Simulation summary

* L12 TaRh3 in Pm-3m, Mo atom occupying a Rh lattice site (Mo(Rh)), site fraction 1/24: optB88-vdW (remark: doubtful: it includes the strain energy of another functional's geometry) substitution energy 1.08 eV
* In3GaAs3Sb in Pm, Zn substituting for In (next to 2 As and 2 Sb), 1 in 12: SOGGA substitution energy 0.20 eV
* AgCu4Bi in F-43m, Pt atom occupying an Ag lattice site (Pt(Ag)), site fraction 1/4: DFT (PBEsol) (remark: doubtful) substitution energy -0.21 eV
* HgZnSe2 in P-4m2, B substituting for Zn, 1 in 8: HSE06 hybrid DFT substitution energy 3.49 eV
* Ga6P5Sb in Cm, Cd atom occupying a Ga lattice site (Cd(Ga)) (site 1 of 4), site fraction 1/18: PBEsol+D3(BJ) (remark: doubtful: it includes the strain energy of another functional's geometry) substitution energy 1.17 eV
* Ti5Se4 in I4/m, Gd atom occupying a Ti lattice site (Gd(Ti)) (12-fold site), site fraction 1/15: DFT (PBEsol) substitution energy 1.59 eV
* sudovikovite (platinum diselenide), Te atom occupying a Pt lattice site (Te(Pt)), site fraction 1/9: rev-vdW-DF2 substitution energy 1.48 eV
* KNbO3 in P4mm, Mo substituting for Nb, 1 in 6: DFT (PBEsol) substitution energy 2.65 eV
* InGaO3 II, Lu atom occupying an In lattice site (Lu(In)), site fraction 1/6: rev-vdW-DF2 (remark: doubtful: it includes the strain energy of another functional's geometry) substitution energy -5.03 eV
* YbMnSb2 in P4/nmm, Pb substituting for Sb (8-fold site), 1 in 16: PET-OMat-S+D3(BJ) (machine-learned potential) substitution energy 0.54 eV
* Co3GaAl3 in R-3m, Zn atom occupying a Ga lattice site (Zn(Ga)), site fraction 1/4: PET-OMat-S (machine-learned potential) substitution energy 0.28 eV
* hexagonal gallium sesquisulfide in P61, Cd atom occupying a Ga lattice site (Cd(Ga)) (site 2 of 2), site fraction 1/12: PET-OMat-S (machine-learned potential) substitution energy 1.07 eV
* CoSi4 in I4/mmm, Zn atom occupying a Co lattice site (Zn(Co)), site fraction 1/5: r2SCAN meta-GGA substitution energy 3.87 eV
* Pb4CdTe5 in C2/m, Sn atom occupying a Pb lattice site (Sn(Pb)) (site 2 of 2), site fraction 1/12: SCAN+rVV10 (remark: doubtful: it includes the strain energy of another functional's geometry) substitution energy 0.34 eV
* Au3Ag7In2 in P2/m, Zn substituting for In, 1 in 4: r2SCAN meta-GGA substitution energy 0.29 eV
* A15 tungsten, Pt on a lattice site (Pt(W)) (12-fold site), site fraction 1/32: r2SCAN meta-GGA substitution energy -0.47 eV
* Hf3Zr2C2N3 in Cm, Cl atom occupying a C lattice site (Cl(C)) (next to 3 Hf and 3 Zr), site fraction 1/6: BEEF-vdW (remark: doubtful: it includes the strain energy of another functional's geometry) substitution energy 1.93 eV
* La2PtGe3 in Pmm2, Ba substituting for La (next to 10 Ge and 2 Pt), 1 in 8: HSE06 hybrid DFT substitution energy 1.21 eV
* Zr4Nb2C3N3 in C2/m, W atom occupying a Zr lattice site (W(Zr)), site fraction 1/12: HSE06 hybrid DFT (remark: doubtful: it includes the strain energy of another functional's geometry) substitution energy 3.38 eV
* Nb3B4 in C2/m, Al atom occupying a B lattice site (Al(B)) (3-fold site), site fraction 1/20: r2SCAN meta-GGA substitution energy 3.33 eV
* Ta4V3Rh in P4/mmm, Mo atom occupying a vanadium lattice site (Mo(V)) (site 3 of 3), site fraction 1/12: DFT (PBEsol) substitution energy -0.41 eV
* Mg2Pd3Si in R-3m, Bi substituting for Si, 1 in 4: DFT (PBEsol) substitution energy 1.82 eV
* Pd3Cu7 in P-1, Ni atom occupying a Pd lattice site (Ni(Pd)) (next to 12 Cu), site fraction 1/9: HSE06 hybrid DFT (remark: doubtful: it includes the strain energy of another functional's geometry) substitution energy 1.03 eV
* La2Ir3CuP4 in C222, Mn atom occupying an Ir lattice site (Mn(Ir)) (4-fold site), site fraction 1/9: r2SCAN meta-GGA substitution energy -0.12 eV
* Ga3AlN2P2 in Amm2, B substituting for Al, 1 in 4: DFT-LDA (remark: doubtful: it includes the strain energy of another functional's geometry) substitution energy 2.14 eV
* MgVO3 in Cmcm, Ge substituting for Mg, 1 in 8: r2SCAN meta-GGA substitution energy 4.87 eV
* MgCd3S4 in P-4m2, Se substituting for S (next to 2 Cd and 2 Mg), 1 in 16: DFT (PBEsol) substitution energy 0.29 eV
* V2Te in P4/nmm, S atom occupying a Te lattice site (S(Te)), site fraction 1/8: DFT-LDA (remark: doubtful: it includes the strain energy of another functional's geometry) substitution energy -1.65 eV
* MnCo2InN in P2/m, Sn substituting for In, 1 in 6: HSE06 hybrid DFT (remark: not the ground state; doubtful: it includes the strain energy of another functional's geometry) substitution energy 0.25 eV
* CaNi4Au8 in C2/m, Cu atom occupying an Au lattice site (Cu(Au)) (14-fold site), site fraction 1/16: HSE06 hybrid DFT substitution energy 0.15 eV
* L12 TaCo3 in Pm-3m, Pt atom occupying a Ta lattice site (Pt(Ta)), site fraction 1/8: r2SCAN meta-GGA substitution energy 0.58 eV
* LaCuZr2N4 in P21/m, Pb substituting for Cu, 1 in 4: vdW-DF2 (remark: doubtful: it includes the strain energy of another functional's geometry) substitution energy 3.18 eV